Computed values

* hexagonal YGaO3 [P63cm, hexagonal], Pb dopant on a Ga site, substituted fraction x = 1/6: EV93 net spin magnetisation per cell 1.009 μ_B, largest local spin magnetic moment μ_spin 0.241 μ_B
* Tl2Cu2SnSe4(110) slab [Fmm2, orthorhombic], 4.0 Å thin film: HSE06 avg. NN distance rNN 2.495 Å, z_max − z_min of the slab's atomic positions 3.123 Å, minimum interatomic distance 2.303 Å